AsB5P2Sb2 (space group P1), P1 ordering, 44% unlike pairs by LAK (remark: doubtful: it includes the strain energy of another functional's geometry) → heat of formation 0.0 eV/atom
C7H6ClN3O4S2 (space group P1) by HSE06+D3 → theoretical E_gap 4.6 eV